DFT results

Mn3CuPo4 (Pccm, orthorhombic) / DFT-r2SCAN / D_calc: 7.22 g cm⁻³ / ΔE vs. competing phases: 55 meV/atom / E_coh: 3.01 eV per atom / Fermi-level density of states: 0.34 per eV per atom
CuHg3AlO5 (P2_1, monoclinic) / DFT-r2SCAN / volume per atom: 14.8 Å³ per atom
La3V4Fe3 (P4/nmm, tetragonal) / DFT-r2SCAN / ΔE_f: 0.00 eV per atom
HfTi4Mn2 (20-25) (R-3m, rhombohedral) / DFT-r2SCAN / work function: 3.40 eV
AgGeSiTe4 (P2/c, monoclinic) / PET-MAD, harmonic, on a structure that the potential relaxed and DFT didn't / frequency of the softest zone-centre optic mode with a machine-learning interatomic potential (negative when imaginary): 20 cm^-1 / ML-potential frequency of the top Gamma-point phonon excluding the LO shift: 380 cm^-1 / MLIP-predicted frequency of the softest cell-doubling mode (negative for an unstable mode): 12 cm^-1 / frequency of the most unstable phonon mode with a machine-learned interatomic potential (negative, or 0 if all modes are stable): 0 cm^-1 / MLIP maximum phonon frequency: 381 cm^-1 / first moment of the normalised phonon DOS from a machine-learned potential: 136 cm^-1
CeTm2O4 (I4/mmm) / r2SCAN+U (remark: 4f moments left out; the magnetic order is undecided) / maximum atomic magnetic moment μ_max: 1.10 μ_B / μ_0M_s: 0.16 T / absolute spin polarisation at the Fermi level: 42 % / FM stabilisation energy against the most favourable competing order: 0.0 meV per magnetic atom
Mn2Ga3 (P4/m, tetragonal) / PBEsol+DMFT at 600 K with a fixed double counting / relative DMFT spectral weight of the magnetic ions at the poorer gap edge (taken as 0 for no gap or a gap set by a wide band): 0.00 % / mean long-time local moment on manganese in dynamical mean-field theory: 2.83 μ_B
Y5FeNi (Cc) / DFT-r2SCAN / volume per atom: 26.0 Å³ per atom